Calculated properties

Crystal, Space group, System, Functional, a-axis lattice constant [Å], Cell parameter along the c axis [Å], Theoretical density [g/cc], Mean NN distance [Å]
NaAgZnO2, I4mm, at 7.5 GPa, DFT-PBEsol, 3.271, 12.01, 5.897, 1.959